Formula & Space group & Method & Remark & Highest optical phonon frequency at Γ [1/cm] \\
\hline
rhodium rhenium arsenide Rh₃ReAs₄ & Pm & DFT-PBEsol & without LO-TO splitting & 281 \\
ZrCo5 & F-43m & DFT (LDA) & without LO-TO splitting & 396 \\
intermetallic TiPt₂Al & Fm3̄m & hybrid DFT (HSE06) & without LO-TO splitting & 275 \\
Cd₂Hg₄S₅Se & P3m1 & PET-OMat-S (machine-learned potential) & without LO-TO splitting & 273 \\
Lu2NBi & P4/nmm & DFT-PBEsol & without LO-TO splitting & 522 \\
Cd6TiO8 & Fm-3m & SevenNet-0 (machine-learned potential) & without LO-TO splitting & 533 \\
yttrium scandium aluminum nitride Y₂ScAlN₄ & Cmmm & DFT (r2SCAN) & without LO-TO splitting & 680 \\
Tl2MnF4 & I4/mmm & N12 & without LO-TO splitting & 370 \\
chromium aluminum phosphide Cr₆AlP & Pm3̄ & hybrid DFT (HSE06) & without LO-TO splitting & 452 \\
cesium cobalt hydride Cs₂CoH₄ & I4/mmm & SevenNet-0 (machine-learned potential) & without LO-TO splitting & 1788 \\
MgCd₇SeTe₇ & Pmm2 & SevenNet-0 (machine-learned potential) & without LO-TO splitting & 231 \\
copper silicide CuSi₂ & Fm3̄m & PET-OMat-S (machine-learned potential) & without LO-TO splitting & 231 \\
cesium rubidium copper arsenide CsRbCu₄As₂ & Pmm2 & MACE-MPA-0 (machine-learned potential) & without LO-TO splitting & 231 \\
intermetallic AgCu₈ & P3̄1m & EAM (force field) & without LO-TO splitting & 224 \\
SrPd4O8 & R-3m & MACE-MPA-0 (machine-learned potential) & without LO-TO splitting & 494 \\
Mg₅ZnS₂Te₄ & P3m1 & PET-MAD-S 1.6 (machine-learned potential) & without LO-TO splitting & 371 \\
intermetallic Cu₃IrZn₈ & Pm3̄m & DFT-PBEsol & without LO-TO splitting & 222 \\
intermetallic MnFe₃Pt₁₂ & Im3̄m & MACE-MPA-0 (machine-learned potential) & not the ground state; without LO-TO splitting & 196 \\
Mn8O & Fm-3m & DFT-PBEsol & doubtful; without LO-TO splitting & 550 \\
SnGe₂O₆ & P3̄1m & MACE-MPA-0 (machine-learned potential) & without LO-TO splitting & 689 \\
Pb₃Cd₃SSe₅ & P3m1 & PET-OMat-S (machine-learned potential) & without LO-TO splitting & 203 \\
GePBr & P6₃mc & CHGNet 0.3.0+D3(BJ) (machine-learned potential) & doubtful: it relaxed to a cell whose proportions differ from the given one's by over 8%; without LO-TO splitting & 275 \\
Rh6PtCu & C2/m & MACE-MPA-0 (machine-learned potential) & without LO-TO splitting & 205 \\
rubidium calcium mercury fluoride Rb₂CaHgF₆ & Fm3̄m & DFT (r2SCAN) & without LO-TO splitting & 498 \\